Q: What does DFT (r2SCAN) give for a (102) slab of Nb<sub>5</sub>SiB<sub>2</sub> T2 phase?
A: The work function φ is 4.01 eV.

Q: What does DFT (r2SCAN) give for NdZnAsO (#129)?
A: The average volume per atom is 18.4 Å³ per atom.

Task: estimate the r²SCAN+rVV10 result for Cs2NaSbCl6 double perovskite (Fm-3m).
Answer: electron DOS mass 1.63 m0, hole density-of-states effective mass 8.38 m0, minimum energy separation to the next conduction band for states near the CBM 0.71 eV, electron effective mass in the lightest direction 0.63 m0, heaviest principal electron mass 0.63 m0 and energy separation between the CBM and the opposite-spin conduction band edge 0.00 eV

Task: estimate the DFT (r2SCAN) result for the (111) surface of Nd2Rh2Pd4B (P4/mmm).
Answer: work function φ 3.74 eV